[r2SCAN] amorphous InGaZnO4 (cooled at 3 K/ps), O atom (bonded to 2 In and 1 Ga; to 2 In and 2 Ga without the defect; 1.45 Å from the defect) at an O vacancy (charge +2; the missing O was bonded to 2 In and 1 Ga; nearest metals In at 2.0 Å, Ga at 2.1 Å, Ga at 2.5 Å, In at 2.7 Å and Ga at 3.3 Å) (remark: such values missed their lab check; a learned potential made the glass): ¹⁷O quadrupole coupling C_Q (eQV_zz/h) = 4.82 MHz, asymmetry parameter η of the electric field gradient tensor = 0.66
[r2SCAN] amorphous In-Ga-Zn-O (In:Ga:Zn = 1:3:6), O atom (bonded to 2 Ga and 2 Zn at 1.85 to 2.25 Å), defect-free, quenched sample 8 (remark: such values missed their lab check; a learned potential made the glass): ¹⁷O quadrupole coupling C_Q (eQV_zz/h) = -2.41 MHz, asymmetry parameter η of the electric field gradient tensor = 0.62
[r2SCAN] amorphous Ga-Zn oxide (Ga:Zn = 1:5), O atom (bonded to 4 Zn; 3.47 Å from the defect) at interstitial H (charge -1; as a hydroxyl; nearest metals Zn at 2.3 Å, Zn at 2.3 Å, Zn at 2.4 Å, Zn at 2.4 Å and Zn at 2.5 Å) (remark: such values missed their lab check; a learned potential made the glass; it may ionize in a larger cell; metals trap two of the electrons, and in HSE06 such forms are almost never as stable as charge +1; includes a lasting rearrangement of the glass): ¹⁷O quadrupole coupling C_Q (eQV_zz/h) = 2.90 MHz, asymmetry parameter η of the electric field gradient tensor = 0.28
[LAK on r2SCAN geometries] amorphous In-Ga-Zn oxide (In:Ga:Zn = 1:4:1), O atom (bonded to 1 In, 1 Ga and 1 Zn; 2.65 Å from the defect) at an O vacancy (charge +2; the missing O was bonded to 1 In and 2 Ga; nearest metals Ga at 2.1 Å, In at 2.1 Å, Ga at 2.6 Å, Ga at 3.0 Å and In at 3.5 Å) (remark: such values missed their lab check; a learned potential made the glass): ¹⁷O quadrupole coupling C_Q (eQV_zz/h) = 5.35 MHz
[r2SCAN] non-crystalline In-Zn oxide of metal composition In:Zn = 5:1, O atom (bonded to 3 In and 1 Zn at 2.02 to 2.29 Å), defect-free, quenched sample 6 (remark: such values missed their lab check; a learned potential made the glass): ¹⁷O quadrupole coupling C_Q (eQV_zz/h) = 3.54 MHz, asymmetry parameter η of the electric field gradient tensor = 0.01
[HSE06 on r2SCAN geometries] non-crystalline In-Ga oxide of metal composition In:Ga = 2:1, O atom (bonded to 3 Ga; 2.70 Å from the defect) at an O vacancy holding one H (charge +1; as H on metal; the missing O was bonded to 2 In and 2 Ga; nearest metals Ga at 1.8 Å, Ga at 2.6 Å, In at 2.7 Å, Ga at 3.5 Å and Ga at 3.5 Å) (remark: such values missed their lab check; a learned potential made the glass; includes a lasting rearrangement of the glass): ¹⁷O quadrupole coupling C_Q (eQV_zz/h) = 5.19 MHz
[HSE06 on r2SCAN geometries] non-crystalline In-Ga oxide of metal composition In:Ga = 1:5, O atom (bonded to 3 Ga; 3.16 Å from the defect) at an O vacancy holding two H (charge +2; as one H on metal and a hydroxyl; the missing O was bonded to 3 Ga; nearest metals Ga at 1.9 Å, Ga at 2.2 Å, Ga at 2.3 Å, In at 3.5 Å and Ga at 3.7 Å) (remark: such values missed their lab check; a learned potential made the glass): ¹⁷O quadrupole coupling C_Q (eQV_zz/h) = 5.74 MHz
[HSE06 on r2SCAN geometries] amorphous In-Zn oxide (In:Zn = 1:3), O atom (neighbours Zn at 1.97 Å (which has 4 O), Zn at 2.00 Å (4 O), Zn at 2.03 Å (4 O), Zn at 2.15 Å (4 O); 2.53 Å from the defect) at an O vacancy (charge +2; the missing O was bonded to 4 Zn; nearest metals Zn at 2.2 Å, Zn at 2.4 Å, Zn at 2.5 Å, Zn at 2.8 Å and Zn at 3.5 Å) (remark: such values missed their lab check; a learned potential made the glass): ¹⁷O quadrupole coupling C_Q (eQV_zz/h) = -2.20 MHz, asymmetry parameter η of the electric field gradient tensor = 0.64